Computed values

formula  method  remark  formation energy taking H2O(g), CH4(g) and H2(g) as reference states [eV]
cyclic adsorbate cyclo[CH(O)CH2CH2CHCHCH2CH2CH] on a Ru(0001) slab  RPBE//rev-vdW-DF2  the same calculation in rev-vdW-DF2 missed its lab check  9.89